Relaxed structures from a DFT study of these cases:
- an O vacancy with 2 N in place of 2 O beside it near the interface of amorphous Al2O3 on amorphous SiO2
- an O vacancy near the interface of amorphous Al2O3 on amorphous SiO2

They can include metastable forms and reference structures, such as a clean host or a free molecule. Learned potentials proposed many of the starting structures, and made any amorphous part.

A periodic cell (Al52N2O145Si35, charge +3, net moment 1 μB), relaxed in r2SCAN:
234
Lattice="11 0 0 0 11 0 0 0 24.3453" pbc="T T T"
Al 2.459 8.382 0.015
Al 5.372 0.965 0.135
Al 2.582 2.923 0.085
O 2.894 6.383 0.143
O 1.137 1.956 0.342
Si 7.178 7.427 0.261
Si 8.928 5.15 0.359
O 4.266 8.673 0.391
O 4.133 2.164 0.488
O 2.469 10.283 0.534
Al 6.038 4.837 0.552
Al 0.991 0.206 0.693
Al 10.601 2.836 0.708
O 9.437 1.592 0.874
O 7.695 4.33 1.112
O 6.118 6.547 1.188
Al 9.9 7.729 1.255
O 8.153 8.28 1.292
O 9.543 5.999 1.64
Al 3.866 9.991 1.609
O 2.74 3.769 1.703
O 1.927 8.024 1.689
O 5.139 0.201 1.765
Al 2.444 6.338 1.895
O 5.485 4.118 2.054
Al 8.48 1.223 2.239
Al 4.234 2.938 2.151
O 10.985 3.555 2.299
O 0.689 10.861 2.436
O 10.577 8.462 2.639
O 7.506 10.818 2.662
Al 7.477 9.085 2.85
Al 7.136 4.092 2.938
Al 10.389 5.129 2.925
O 1.214 5.567 2.901
Al 5.498 6.756 2.927
Al 1.29 9.195 2.885
O 7.147 2.256 3.032
O 5.891 8.43 3.036
Al 1.607 3.724 3.073
O 3.741 6.425 3.167
O 3.114 9.87 3.19
Al 5.982 0.847 3.262
O 9.669 1.426 3.522
O 4.468 2.029 3.647
O 8.828 4.145 3.732
Al 0.341 0.999 3.766
O 1.71 2.06 3.791
O 6.456 5.576 3.937
O 8.483 8.555 4.191
O 10.071 6.191 4.265
O 2.726 4.097 4.438
Al 10.265 7.936 4.382
O 1.009 8.604 4.562
Al 3.89 10.337 4.689
Al 8.981 2.535 4.799
Al 3.067 5.766 4.753
O 5.605 10.898 4.757
Al 3.158 2.368 4.97
O 0.143 0.038 5.317
Al 9.06 5.151 5.344
O 8.175 1.035 5.478
O 2.925 0.554 5.558
O 10.588 2.703 5.569
O 3.602 8.864 5.661
O 4.427 5.668 5.814
Al 6.213 5.917 5.806
Al 7.985 8.107 5.843
Al 9.49 0.009 5.961
O 8.191 3.641 6.02
Al 1.92 8.319 5.998
O 7.978 6.312 6.065
O 2.003 6.562 6.081
O 6.154 7.735 6.143
O 9.898 7.987 6.198
Al 6.64 0.23 6.258
Al 1.495 0.148 6.509
O 8.141 9.841 6.517
O 3.516 2.975 6.697
O 10.286 5.232 6.664
Al 4.848 8.632 6.858
Al 10.864 3.631 6.987
O 6.3 1.697 7.106
O 6.065 4.662 7.192
Al 7.055 3.215 7.268
Al 4.308 4.536 7.284
O 1.641 9.534 7.349
O 5.806 10.039 7.332
Al 9.87 6.743 7.557
O 9.948 0.097 7.7
O 1.35 1.396 7.735
O 1.425 4.079 7.671
Al 1.756 5.803 7.735
Al 8.862 9.79 8.166
Al 2.527 2.763 8.307
O 10.038 2.921 8.45
O 3.421 5.753 8.354
O 0.465 6.83 8.42
O 8.952 8.116 8.532
O 4.063 8.791 8.488
Al 10.825 1.323 8.686
O 8.808 5.697 8.794
Al 2.468 9.386 8.983
Al 5.726 9.567 9.044
O 7.358 3.345 9.079
O 4.171 3.517 9.079
O 7.659 10.392 9.303
Al 8.977 4.04 9.408
Al 7.903 7.077 9.475
O 6.324 7.957 9.641
Al 5.789 3.67 9.877
O 5.144 10.952 9.935
O 1.708 2.575 9.988
O 2.541 10.817 10.016
Al 3.599 5.279 10.184
Al 0.64 6.854 10.21
O 1.877 8.186 10.222
N 10.871 0.424 10.272
O 1.645 5.366 10.252
N 7.956 0.136 10.512
O 5.52 5.271 10.456
Al 6.313 0.792 10.931
Al 1.536 1.069 10.979
O 9.633 4.033 11.022
Si 9.494 0.41 11.117
O 3.942 6.854 11.111
O 10.227 7.379 11.082
O 7.753 6.671 11.169
Al 5.828 6.947 11.219
O 5.971 2.509 11.269
Al 1.385 3.859 11.323
Al 3.907 10.704 11.273
Si 2.817 7.911 11.609
O 3.199 4.059 11.73
O 3.526 9.229 12.048
Si 9.021 7.143 12.133
O 2.971 0.905 12.207
O 5.486 0.029 12.252
O 0.705 2.171 12.27
O 9.419 0.91 12.61
O 7.535 4.088 12.551
Si 9.143 4.36 12.553
O 1.75 7.241 12.596
O 0.754 4.804 12.669
O 5.991 7.831 12.742
Si 6.355 3.086 12.842
O 8.524 8.403 13.023
O 9.3 5.872 13.072
Si 3.53 4.029 13.348
Si 10.491 1.959 13.362
O 5.142 3.913 13.467
O 9.713 3.32 13.626
Si 1.45 5.936 13.559
O 6.745 1.735 13.653
Si 5.916 0.319 13.791
Si 7.039 8.473 13.783
Si 3.09 1.113 13.859
O 2.909 5.347 14.045
O 2.909 2.707 14.064
O 6.786 10.055 14.21
O 1.987 0.175 14.53
O 4.507 0.628 14.497
O 0.513 6.468 14.732
O 10.759 1.329 14.795
O 7.09 7.722 15.209
Si 0.867 0.525 15.651
Si 10.896 6.509 16.218
O 0.265 10.217 16.307
O 9.763 5.373 16.468
O 10.195 7.936 16.541
O 1.537 1.446 16.757
Si 6.863 7.833 16.814
O 1.134 6.309 17.218
O 5.353 7.365 17.156
O 7.117 9.398 17.282
Si 10.618 9.233 17.409
O 7.721 6.668 17.539
O 8.121 1.153 17.654
O 1.729 3.807 17.652
Si 8.788 5.483 17.771
O 8.15 3.981 17.992
O 3.175 8.389 17.95
Si 1.781 2.276 18.099
Si 7.931 10.555 18.131
Si 1.864 5.299 18.225
O 9.417 9.953 18.191
O 3.415 5.76 18.256
Si 4.215 7.178 18.26
Si 7.97 2.492 18.631
O 0.641 8.82 18.574
O 3.234 1.94 18.737
O 9.691 6.06 19.003
Si 2.155 8.982 19.049
O 0.681 1.847 19.233
O 6.486 2.258 19.281
O 2.471 10.528 19.288
O 7.203 10.72 19.582
O 1.109 5.298 19.67
O 4.77 7.316 19.8
Si 3.262 0.795 19.882
O 9.009 2.407 19.899
O 4.756 0.399 20.229
Si 6.272 0.913 20.185
Si 10.665 5.749 20.262
O 2.38 8.119 20.401
Si 0.77 1.425 20.809
Si 3.737 7.511 21.036
O 9.761 4.686 21.072
O 0.009 0.06 21.222
O 2.363 1.305 21.161
Si 9.536 3.131 21.26
O 10.983 6.83 21.396
O 6.594 1.29 21.706
O 10.985 2.531 21.692
O 3.419 6.169 21.862
O 4.351 8.567 22.095
O 9.902 8.968 22.163
O 8.463 2.9 22.454
Si 10.14 10.521 22.484
Si 0.005 7.863 22.614
O 8.733 0.275 22.686
Si 7.716 1.515 22.835
O 1.5 8.41 22.933
O 2.502 4.09 23.212
Si 3.454 5.376 23.257
Si 5.106 9.133 23.367
O 5.123 10.704 23.373
O 6.55 8.412 23.54
O 4.974 4.917 23.598
O 8.018 6.233 23.863
O 10.882 10.549 23.919
O 10.063 4.22 24.136
O 10.518 7.337 24.068
O 6.935 1.649 24.25

A periodic cell (Al52N2O145Si35, charge +1, net moment 1 μB), relaxed in r2SCAN:
234
Lattice="11 0 0 0 11 0 0 0 24.3453" pbc="T T T"
Al 2.428 8.409 0.033
Al 5.359 0.968 0.134
Al 2.559 2.919 0.102
O 2.903 6.368 0.174
O 1.114 1.958 0.343
Si 7.161 7.429 0.278
Si 8.921 5.157 0.366
O 4.239 8.686 0.4
O 4.111 2.155 0.495
Al 6.034 4.834 0.564
O 2.442 10.298 0.556
Al 0.942 0.21 0.71
Al 10.566 2.827 0.714
O 9.416 1.595 0.884
O 7.687 4.335 1.122
O 6.1 6.546 1.201
Al 9.891 7.735 1.26
O 8.139 8.281 1.303
Al 3.845 10.009 1.621
O 2.729 3.759 1.716
O 9.527 6.006 1.652
O 1.92 8.031 1.707
O 5.134 0.202 1.767
Al 2.436 6.346 1.912
O 5.475 4.105 2.056
Al 4.222 2.928 2.16
Al 8.491 1.222 2.252
O 10.976 3.555 2.299
O 0.673 10.863 2.461
O 10.571 8.457 2.651
O 7.504 10.814 2.672
Al 7.131 4.082 2.948
Al 10.372 5.119 2.928
O 1.201 5.566 2.894
Al 5.49 6.754 2.945
Al 7.474 9.083 2.871
Al 1.28 9.204 2.902
O 7.134 2.249 3.033
O 5.887 8.427 3.046
Al 1.592 3.723 3.081
O 3.731 6.427 3.185
O 3.109 9.882 3.208
Al 5.98 0.843 3.272
O 9.667 1.438 3.535
O 4.454 2.028 3.657
O 8.816 4.138 3.738
Al 0.325 1.005 3.794
O 1.702 2.058 3.797
O 6.442 5.565 3.937
O 8.479 8.532 4.2
O 10.076 6.171 4.275
O 2.708 4.1 4.444
Al 10.265 7.917 4.394
O 1.009 8.598 4.571
Al 3.881 10.346 4.716
Al 8.977 2.51 4.824
Al 3.065 5.762 4.774
O 5.593 10.911 4.767
Al 3.141 2.369 4.987
O 0.124 0.034 5.336
Al 9.068 5.126 5.36
O 8.17 1.008 5.489
O 2.898 0.555 5.576
O 10.597 2.723 5.561
O 3.603 8.861 5.671
O 4.427 5.645 5.819
Al 6.213 5.9 5.818
Al 7.988 8.09 5.862
O 8.188 3.623 6.03
Al 1.919 8.326 6.014
Al 9.466 10.975 5.984
O 7.977 6.293 6.054
O 2.006 6.566 6.09
O 6.148 7.714 6.153
O 9.913 7.957 6.195
Al 6.627 0.267 6.287
Al 1.466 0.16 6.541
O 8.148 9.803 6.531
O 3.497 2.974 6.704
O 10.29 5.216 6.676
Al 4.85 8.625 6.875
Al 10.874 3.612 7.008
O 6.265 1.704 7.154
O 6.072 4.653 7.191
Al 7.056 3.193 7.289
Al 4.316 4.514 7.304
O 5.802 10.034 7.316
O 1.642 9.538 7.36
Al 9.884 6.727 7.569
O 9.921 0.084 7.714
O 1.3 1.421 7.743
O 1.427 4.09 7.686
Al 1.774 5.804 7.747
Al 8.851 9.771 8.201
Al 2.515 2.76 8.316
O 3.438 5.764 8.353
O 0.483 6.832 8.426
O 10.032 2.919 8.454
O 8.963 8.083 8.511
O 4.072 8.792 8.498
Al 10.767 1.297 8.741
O 8.824 5.685 8.804
Al 2.484 9.403 8.996
Al 5.779 9.583 9.044
O 7.363 3.375 9.092
O 4.192 3.538 9.073
O 7.625 10.254 9.34
Al 8.991 4.028 9.428
Al 7.918 7.067 9.479
O 6.322 7.922 9.616
Al 5.801 3.68 9.885
O 5.181 10.99 9.896
O 1.776 2.599 9.999
O 2.606 10.844 9.988
Al 3.613 5.286 10.188
Al 0.664 6.853 10.214
O 1.889 8.199 10.24
N 8.042 0.354 10.275
N 10.932 0.417 10.287
O 1.676 5.374 10.262
O 5.534 5.278 10.468
Al 6.404 0.83 10.846
Al 1.542 1.066 10.947
O 9.686 4.081 11.023
O 3.96 6.865 11.109
O 10.266 7.334 11.113
Si 9.547 10.998 11.14
O 7.775 6.689 11.179
Al 5.843 6.955 11.206
Al 3.969 10.744 11.235
O 5.979 2.524 11.274
Al 1.41 3.848 11.341
Si 2.854 7.94 11.611
O 3.232 4.075 11.742
O 3.59 9.259 12.007
O 5.59 0.046 12.192
O 3.01 0.912 12.192
Si 9.048 7.133 12.151
O 0.749 2.195 12.255
O 9.376 0.978 12.444
O 7.575 4.082 12.537
Si 9.184 4.353 12.556
O 0.802 4.839 12.673
O 1.826 7.285 12.651
O 6.001 7.835 12.735
Si 6.389 3.09 12.834
O 9.316 5.862 13.097
O 8.544 8.36 13.08
Si 10.454 1.91 13.24
Si 3.576 4.036 13.352
O 5.189 3.939 13.467
O 9.764 3.307 13.614
Si 1.503 5.955 13.569
Si 5.97 0.322 13.743
O 6.765 1.758 13.677
Si 3.131 1.111 13.834
Si 7.047 8.465 13.784
O 2.975 2.704 14.068
O 2.951 5.346 14.068
O 6.818 10.053 14.199
O 4.547 0.591 14.441
O 2.039 0.189 14.546
O 10.717 1.197 14.652
O 0.56 6.472 14.75
O 7.043 7.719 15.216
Si 0.838 0.522 15.58
Si 10.909 6.516 16.216
O 0.312 10.205 16.295
O 9.771 5.385 16.462
O 10.199 7.943 16.523
O 1.389 1.527 16.683
Si 6.845 7.833 16.819
O 1.124 6.325 17.248
O 5.343 7.354 17.186
O 7.101 9.402 17.278
Si 10.623 9.243 17.387
O 7.722 6.676 17.532
O 8.116 1.167 17.627
O 1.701 3.821 17.665
Si 8.795 5.499 17.766
O 8.159 3.994 17.981
O 3.16 8.382 17.955
Si 1.717 2.273 18.051
O 9.414 9.974 18.146
Si 7.925 10.571 18.104
Si 1.841 5.304 18.252
O 3.397 5.756 18.287
Si 4.198 7.175 18.28
O 3.185 1.895 18.632
Si 7.967 2.502 18.614
O 0.62 8.821 18.573
O 9.695 6.084 18.992
Si 2.134 8.966 19.053
O 0.65 1.822 19.205
O 6.479 2.28 19.251
O 2.454 10.509 19.3
O 7.195 10.74 19.553
O 1.082 5.286 19.692
Si 3.242 0.802 19.828
O 4.75 7.317 19.819
O 9 2.399 19.883
O 4.743 0.433 20.169
Si 6.265 0.938 20.158
Si 10.633 5.752 20.275
O 2.356 8.098 20.399
Si 0.76 1.443 20.794
O 2.365 1.353 21.104
O 9.696 4.696 21.055
Si 3.71 7.51 21.054
Si 9.517 3.135 21.243
O 0.023 0.088 21.258
O 10.961 6.82 21.412
O 10.992 2.581 21.648
O 6.576 1.286 21.682
O 3.417 6.164 21.882
O 4.341 8.573 22.096
O 9.925 8.975 22.143
O 8.464 2.88 22.445
Si 10.139 10.522 22.51
Si 0.01 7.865 22.624
O 8.712 0.257 22.657
Si 7.703 1.497 22.814
O 1.519 8.348 22.941
O 2.503 4.085 23.226
Si 3.45 5.374 23.281
Si 5.082 9.135 23.378
O 5.096 10.706 23.374
O 4.976 4.913 23.603
O 6.525 8.412 23.559
O 7.995 6.234 23.874
O 10.866 10.532 23.94
O 10.055 4.231 24.144
O 10.489 7.342 24.072
O 6.904 1.657 24.216

A periodic cell (Al52N2O145Si35, charge -1, net moment 1 μB), relaxed in r2SCAN:
234
Lattice="11 0 0 0 11 0 0 0 24.3453" pbc="T T T"
Al 5.218 1.086 0.071
Al 2.234 8.422 0.086
Al 2.318 2.985 0.22
O 0.876 1.997 0.315
O 2.743 6.405 0.289
O 4.025 8.796 0.293
Si 7.001 7.531 0.357
O 3.933 2.245 0.506
Si 8.73 5.217 0.511
Al 5.78 4.942 0.634
O 2.173 10.338 0.563
Al 0.666 0.267 0.719
Al 10.362 2.876 0.827
O 9.324 1.55 1.147
O 7.424 4.422 1.136
O 5.893 6.65 1.223
Al 9.735 7.719 1.352
O 8.001 8.342 1.383
Al 3.647 10.105 1.545
O 5.004 0.223 1.647
O 9.391 6.016 1.791
O 1.778 8.069 1.77
O 2.428 3.709 1.862
O 5.221 4.184 2.099
Al 2.27 6.382 2.062
Al 3.977 3.005 2.22
O 10.802 3.596 2.345
Al 8.339 1.316 2.512
O 0.454 10.927 2.492
O 10.386 8.585 2.67
O 7.37 10.873 2.78
O 5.696 8.579 2.946
Al 1.109 9.256 2.915
O 6.864 2.286 2.966
Al 6.926 4.126 2.96
O 1.046 5.626 3.017
Al 5.33 6.896 3.008
Al 7.336 9.137 2.988
O 2.92 10.004 3.131
Al 5.778 0.868 3.164
Al 10.198 5.126 3.218
O 3.601 6.478 3.312
Al 1.294 3.785 3.401
O 4.236 1.952 3.593
O 8.575 4.125 3.607
Al 0.146 0.916 3.918
O 9.419 1.472 3.947
O 6.295 5.655 3.889
O 1.456 2.054 4.028
O 8.286 8.517 4.307
O 9.883 6.396 4.387
Al 10.042 8.136 4.442
O 2.78 4.051 4.479
O 0.839 8.619 4.575
Al 3.732 10.38 4.631
O 5.424 10.989 4.678
Al 9.422 3.102 4.781
O 10.933 4.073 4.788
Al 3.064 5.709 4.939
Al 3.049 2.31 4.989
O 10.949 10.94 5.419
O 3.418 8.859 5.468
O 2.79 0.528 5.577
Al 6.178 5.979 5.704
O 5.925 7.848 5.728
Al 1.818 8.242 5.947
O 4.409 5.678 6.039
Al 9.343 5.966 5.982
O 8.009 10.317 5.978
Al 6.487 0.173 6.146
Al 7.76 8.381 6.15
Al 9.303 0.548 6.164
O 10.114 2.168 6.229
O 8.875 4.181 6.24
O 2.011 6.533 6.173
O 7.755 6.516 6.271
O 9.762 7.979 6.387
Al 1.365 0.008 6.503
O 7.338 1.713 6.462
Al 4.688 8.627 6.617
O 6.199 4.358 6.691
O 3.675 2.791 6.765
Al 10.764 3.833 6.763
Al 7.536 3.353 7.082
O 5.436 10.182 7.137
O 10.706 5.675 7.153
O 1.471 3.967 7.257
O 1.6 9.435 7.287
Al 4.525 4.347 7.36
O 1.24 1.269 7.698
O 9.631 0.329 7.9
Al 1.595 5.664 7.918
O 7.301 8.607 7.948
Al 2.351 2.642 7.965
Al 10.275 7.347 8.018
O 4.062 8.447 8.286
Al 10.693 1.581 8.582
O 10.316 3.285 8.568
O 3.358 5.351 8.559
O 0.999 7.363 8.611
O 7.814 3.625 8.835
Al 5.774 9.272 8.753
O 9.005 6.245 8.858
Al 2.376 8.827 8.911
O 4.986 3.655 9.072
O 9.597 8.623 9.111
Al 9.536 10.313 9.296
Al 9.322 4.548 9.355
Al 7.979 7.702 9.387
O 2.078 2.491 9.731
O 0.94 5.143 9.724
O 5.516 10.795 9.712
O 2.704 10.454 9.756
Al 6.491 3.706 9.941
O 6.223 8.069 9.99
Al 4.273 5.082 10.139
N 10.936 0.507 10.174
Al 1.757 0.849 10.478
Al 0.812 6.711 10.64
O 2.187 7.9 10.581
N 8.401 10.912 10.604
O 6.098 5.229 10.677
Al 6.755 0.54 10.759
Al 1.528 3.901 10.915
Al 4.169 10.562 10.939
O 9.361 4.444 11.087
O 8.059 7.154 11.127
O 6.641 2.395 11.198
O 4.263 6.583 11.258
O 3.307 4.066 11.431
Al 6.167 6.947 11.362
Si 9.781 0.352 11.509
O 10.596 7.629 11.502
Si 3.303 7.79 11.781
O 3.002 0.671 11.869
O 4.103 9.13 11.865
O 0.903 2.607 12.003
O 5.662 0.114 12.061
O 1.202 5.53 12.081
Si 9.197 7.448 12.248
O 9.515 1.68 12.421
Si 9.13 4.638 12.666
Si 6.601 2.896 12.829
Si 3.62 3.812 13.049
O 6.204 7.546 13.011
Si 10.755 2.457 13.149
O 5.211 3.65 13.129
O 7.71 3.988 13.085
O 9.171 6.14 13.201
O 2.536 7.465 13.171
O 8.638 8.605 13.258
Si 3.069 0.88 13.511
Si 1.802 6.059 13.509
O 10.26 3.914 13.56
Si 5.904 0.206 13.658
O 2.981 2.478 13.705
O 6.753 1.597 13.784
O 2.975 5 13.923
Si 7.156 8.414 13.953
O 1.891 0.057 14.23
O 4.415 0.367 14.238
O 6.661 9.951 14.258
O 0.029 1.719 14.555
O 0.729 6.274 14.683
Si 0.876 0.623 15.365
O 7.228 7.728 15.417
O 10.987 10.467 16.025
Si 0.042 6.459 16.133
O 10.492 7.971 16.348
O 9.796 5.457 16.411
O 1.724 1.329 16.537
Si 6.892 7.762 16.986
O 1.156 6.145 17.249
Si 10.672 9.355 17.161
O 5.441 7.098 17.306
O 6.994 9.342 17.47
O 8.197 1.093 17.587
O 1.456 3.607 17.738
O 7.863 6.694 17.718
Si 8.909 5.469 17.776
O 3.114 7.961 17.797
O 8.274 3.949 17.885
Si 1.714 2.042 17.975
O 9.398 9.819 18.031
Si 7.95 10.52 18.13
O 3.429 5.402 18.212
Si 1.827 5.091 18.259
Si 4.191 6.85 18.277
O 0.813 9.16 18.274
Si 8.051 2.465 18.528
O 3.147 1.888 18.718
Si 2.295 8.906 18.802
O 3.071 10.306 18.817
O 0.623 1.299 18.95
O 9.831 5.915 19.036
O 6.532 2.294 19.101
O 7.29 10.804 19.599
Si 3.336 0.613 19.704
O 9.055 2.362 19.812
O 1.196 5.229 19.755
O 4.577 7.088 19.847
Si 6.337 1.033 20.121
O 4.823 0.545 20.232
O 2.305 8.22 20.276
Si 10.727 5.622 20.36
Si 0.677 1.067 20.583
O 2.232 0.696 20.905
O 9.82 4.534 21.134
Si 3.566 7.534 21.054
O 10.624 0.001 21.163
Si 9.709 2.951 21.19
O 0.254 2.455 21.287
O 10.968 6.715 21.494
O 6.67 1.552 21.583
O 3.167 6.283 21.981
O 4.324 8.627 21.973
O 9.793 8.823 22.166
O 8.876 2.479 22.485
Si 9.879 10.391 22.499
Si 10.933 7.795 22.695
O 8.372 10.951 22.712
Si 7.691 1.414 22.818
O 1.427 8.363 22.925
O 2.314 4.15 23.32
Si 4.941 9.231 23.319
O 4.963 10.813 23.28
Si 3.253 5.446 23.364
O 4.798 5.007 23.607
O 6.371 8.512 23.619
O 10.677 10.574 23.864
O 7.905 6.365 23.986
O 6.8 1.725 24.125
O 9.777 4.233 24.222
O 10.468 7.362 24.189

A periodic cell (Al52N2O145Si35, charge +3, net moment 1 μB), relaxed in HSE06:
234
Lattice="11 0 0 0 11 0 0 0 24.3453" pbc="T T T"
Al 5.446 0.995 0.065
Al 2.516 2.803 0.127
O 3.974 8.845 0.225
O 0.973 1.972 0.297
Si 7.028 7.381 0.288
O 3.158 6.039 0.395
O 4.139 2.113 0.491
Si 8.808 5.134 0.521
O 2.189 10.495 0.617
Al 5.958 4.803 0.711
Al 0.528 0.316 0.842
Al 10.544 2.856 0.888
Al 9.825 7.792 1.12
O 8.058 8.273 1.234
O 9.729 1.374 1.287
O 6 6.54 1.277
O 7.617 4.379 1.384
Al 3.712 10.149 1.495
O 1.868 8.032 1.576
O 5.153 0.139 1.679
O 9.561 6.061 1.663
O 2.558 3.39 1.851
Al 2.567 6.435 1.943
Al 4.16 2.813 2.18
O 5.35 4.07 2.197
Al 8.527 1.176 2.52
O 10.873 3.649 2.462
O 10.54 8.416 2.565
O 0.556 10.809 2.583
Al 10.662 5.364 2.832
Al 7.448 9.017 2.829
Al 1.255 9.152 2.845
O 7.537 10.745 2.761
O 7.041 2.138 2.924
O 1.39 5.553 2.924
Al 5.474 6.789 3.019
Al 6.981 3.976 3.127
O 5.847 8.456 3.086
O 3.057 9.863 3.108
Al 5.951 0.735 3.192
Al 1.532 3.634 3.28
O 3.743 6.487 3.332
O 4.391 1.849 3.64
Al 0.252 0.831 3.957
O 9.552 1.342 3.977
O 6.413 5.62 4.008
O 1.532 2.002 4.11
O 8.43 8.298 4.077
O 8.288 3.881 4.333
O 10.116 6.151 4.271
Al 10.216 7.927 4.306
O 2.845 3.994 4.488
O 1.027 8.409 4.477
Al 3.889 10.244 4.588
O 5.574 10.803 4.707
Al 3.164 5.666 4.87
Al 3.181 2.245 5.006
Al 9.225 2.529 5.262
O 10.635 3.679 5.255
Al 9.251 5.06 5.356
O 0.234 10.756 5.392
O 3.01 0.432 5.581
O 3.642 8.759 5.554
Al 6.331 5.866 5.821
Al 7.976 8.213 5.79
Al 1.965 8.184 5.914
O 4.509 5.626 5.975
O 8.009 10.052 6.017
Al 6.571 0.05 6.185
O 8.229 6.349 6.161
O 2.086 6.478 6.183
O 6.243 7.67 6.2
O 9.848 8.319 6.152
Al 9.695 10.46 6.337
O 6.893 1.704 6.464
Al 1.593 10.961 6.489
O 9.635 1.327 6.622
O 8.829 3.792 6.734
O 3.678 2.79 6.784
Al 4.855 8.546 6.773
Al 10.727 3.824 7.028
O 6.247 4.503 7.045
O 10.737 5.613 7.108
Al 7.303 3.145 7.276
O 1.46 3.88 7.301
O 1.737 9.366 7.287
Al 4.457 4.385 7.36
O 5.753 9.997 7.355
O 1.274 1.219 7.64
Al 9.668 6.928 7.565
Al 1.573 5.571 7.762
Al 2.355 2.591 8.002
O 10.207 10.429 8.039
Al 10.532 1.23 8.204
O 3.321 5.484 8.435
O 4.005 8.656 8.398
O 8.609 8.28 8.501
O 10.304 2.991 8.641
O 0.045 7.634 8.705
O 8.716 5.792 8.845
Al 2.421 9.228 8.952
Al 5.471 9.486 9.027
O 7.58 3.202 9.058
O 4.712 3.631 9.112
Al 10.079 9.053 9.144
Al 9.112 4.123 9.351
Al 7.724 7.122 9.452
O 0.968 5.3 9.556
O 6.198 8.045 9.719
O 5.297 0.056 9.809
O 1.998 2.665 9.755
O 2.519 10.791 9.851
Al 6.212 3.771 9.953
Al 4.044 5.145 10.057
N 10.812 0.688 10.201
Al 0.492 6.838 10.34
O 1.931 8.034 10.28
O 5.877 5.39 10.472
N 10.468 10.346 10.535
O 8.045 0.47 10.682
Al 1.632 1.241 10.717
Al 6.417 0.897 10.881
Al 1.365 4.082 10.872
O 9.367 4.221 11.062
O 4.022 6.678 11.108
O 10.144 7.791 11.081
Al 3.96 10.809 11.065
O 7.743 6.941 11.192
Si 9.489 0.545 11.298
O 6.257 2.627 11.338
Al 5.864 7.066 11.311
O 3.989 9.151 11.4
O 3.132 4.207 11.454
Si 3.038 7.9 11.514
O 0.925 5.706 11.914
O 2.878 0.829 12.042
O 0.789 2.569 11.964
Si 8.967 7.437 12.148
O 5.469 0.223 12.171
Si 9.086 4.605 12.603
O 9.657 1.226 12.702
Si 6.377 3.168 12.949
O 2.237 7.69 12.884
O 5.936 7.848 12.864
O 7.572 4.193 12.996
O 9.303 6.138 13.012
Si 3.439 4.04 13.091
O 8.432 8.64 13.073
Si 10.741 2.349 13.264
O 5.039 3.989 13.254
Si 1.54 6.281 13.351
O 10.087 3.769 13.527
Si 2.987 1.082 13.696
Si 5.81 0.402 13.765
O 6.614 1.823 13.806
O 2.861 2.689 13.769
O 2.718 5.265 13.813
Si 6.966 8.564 13.869
O 6.633 10.136 14.221
O 1.857 0.159 14.331
O 4.354 0.597 14.391
O 0.506 6.52 14.52
O 0.084 1.811 14.72
O 7.08 7.798 15.257
Si 0.863 0.64 15.541
Si 10.955 6.517 16.059
O 10.997 10.434 16.092
O 9.761 5.444 16.276
O 10.373 7.989 16.378
O 1.728 1.282 16.702
Si 6.867 7.824 16.872
O 1.191 6.149 17.003
O 5.405 7.249 17.213
Si 10.659 9.322 17.244
O 7.081 9.389 17.33
O 7.798 6.671 17.496
O 8.181 1.118 17.557
O 1.663 3.654 17.632
Si 8.855 5.471 17.64
O 8.249 3.952 17.829
O 3.217 8.235 17.904
Si 1.84 2.127 18.071
Si 1.869 5.181 18.102
O 3.431 5.597 18.111
O 9.432 9.873 18.107
Si 7.976 10.545 18.099
Si 4.22 7.013 18.26
O 0.78 9 18.334
Si 8.051 2.478 18.516
O 3.301 1.885 18.709
O 9.797 6.023 18.835
Si 2.239 8.919 18.98
O 0.768 1.565 19.168
O 6.573 2.28 19.174
O 2.693 10.411 19.286
O 1.149 5.293 19.554
O 7.322 10.768 19.566
O 9.105 2.387 19.761
O 4.689 7.091 19.823
Si 3.369 0.739 19.857
Si 6.371 0.967 20.123
Si 10.696 5.719 20.147
O 4.877 0.422 20.18
O 2.34 8.004 20.318
Si 0.861 1.345 20.797
O 9.768 4.67 20.936
O 2.454 1.228 21.123
Si 9.636 3.106 21.123
Si 3.676 7.432 21.053
O 10.965 6.813 21.271
O 0.102 0.075 21.433
O 0.132 2.601 21.482
O 6.66 1.357 21.639
O 4.319 8.643 21.927
O 3.453 6.188 22.05
O 9.878 8.938 22.056
O 8.645 2.815 22.362
Si 10.946 7.805 22.518
Si 10.118 10.439 22.558
O 8.733 0.228 22.722
Si 7.778 1.518 22.763
O 1.444 8.318 22.865
O 2.602 3.974 23.255
Si 4.975 9.162 23.27
O 5.147 10.728 23.312
Si 3.572 5.249 23.367
O 5.119 4.772 23.596
O 6.332 8.317 23.578
O 7.882 6.152 23.976
O 10.401 7.277 23.956
O 10.739 10.289 24.057
O 7.005 1.692 24.179
O 9.859 4.123 24.294
Al 2.153 8.795 24.312
